First-principles data

## YNbO4 (P-4m2)
r2SCAN results
remark: doubtful
m_h* (harmonic average over directions): 1.389 m0